First-principles data

[HSE06 hybrid DFT] Pb₄IF₇ [Cmcm]: calculated band gap = 3.92 eV
[r2SCAN+rVV10] C8H10ClNO3 [P-1]: hole mass (at 16° from a) = 18 m_e, hole mass (at 17° from [1−1−1]) = 40 m_e
[r2SCAN meta-GGA] Ga₇Ca₂Ge [P4̄m2]: wavelength (dip in reflectance) = 530 nm, reflectance (dip in reflectance) = 59 %
[r2SCAN+rVV10] AuSb3S [P21/m]: absorption of a small sphere in water (400 to 700 nm) = 10 μm²/μm³, absorption of a small sphere in water (700 to 1350 nm) = 2.6 μm²/μm³
[r2SCAN meta-GGA] Zr₃MgSc₆ [P2₁/m]: field gradient Vzz (Mg) = 1.03 ×10²¹ V/m², field gradient's asymmetry (Mg) = 0.18, quadrupole coupling size (Mg) = 4.94 MHz, highest NQR line (Mg) = 1.47 MHz
[r2SCAN meta-GGA] ZnPd₄Sr₂Ge₃ [P4̄m2]: elastic constant (C11) = 137 GPa, elastic constant (C12) = 52.6 GPa, elastic constant (C13) = 85.3 GPa, elastic constant (C33) = 115 GPa, elastic constant (C44) = 36.8 GPa, elastic constant (C66) = 14.5 GPa
[r2SCAN meta-GGA] W₄V₃Ta [Pmmm]: states at Fermi level with spin-orbit coupling = 0.80 per eV per atom, cohesive energy with spin-orbit coupling = 6.52 eV/atom
[r2SCAN meta-GGA] CoLa₂ [R3̄m]: formation energy = 0.04 eV/atom